{"compound": "a-SiO2 with an OH site density of 4.1 sites/nm²", "system": "H2O adsorbed on a full inhibitor layer of bis(dimethylamino)dimethylsilane (bound by SiMe2(NMe2)2 + H* → SiC4H12N* + C2H7N; 2.1 per nm²), 1.45 nm² surface unit cell, gas-phase pressure of 10 Pa", "method": "transition-state theory on rev-vdW-DF2//r2SCAN+rVV10", "remark": "r2SCAN+rVV10 missed its lab check on layers' densities and losses; one patch of a glass that a learned potential made; the slab has a lower form", "log₁₀ of the equilibrium fractional surface coverage of the undissociated molecule at 250 °C, reactions excluded": -6.9}